Pd6CuTe (Fm-3m) / DFT-r2SCAN / average interband ε_2 from 800 to 2500 nm: 48.7 / average C_abs/V of a small sphere in water (λ = 700–1350 nm): 4.4 μm² per μm³ / average C_abs/V of a small sphere in water (λ = 400–700 nm): 15.0 μm² per μm³
CsCl-type CaPd (Pm-3m, cubic) / DFT-r2SCAN / logarithmic average phonon frequency ω_log in r2SCAN: 9.3 meV / electron–phonon coupling constant times mean square phonon energy: 28.1 meV²
NaZn4Sb3 (P63/mmc), (0001) surface / DFT-PBEsol / surface energy: 0.3 J/m^2
rhombohedral magnesium orthotellurate (R-3, rhombohedral) / DFT-HSE06 / calculated band-gap energy: 5.2 eV
hexagonal TmMn6Ga2Sn4(0001) slab (P6/mmm, hexagonal) / DFT-r2SCAN / surface energy: 0.8 J/m^2
orthorhombic HfZr2O (Pnna, orthorhombic) / r2SCAN+rVV10 / ΔH_f: -1.5 eV/atom
LiMg2GaSe4 (Pmn21), temperature: 900, bands: hse06, carriers: holes, doping: 19 / r2SCAN's bands fitted to HSE06's (with spin-orbit coupling) / bandgap of the input band structure (HSE06 with SOC): 3.37 eV
scheelite-type sodium perrhenate / HSE06, on the structure from r2SCAN+rVV10, of the electrons alone, at long wavelengths / HSE06 refractive index: 1.717 / HSE06 birefringence: 0.068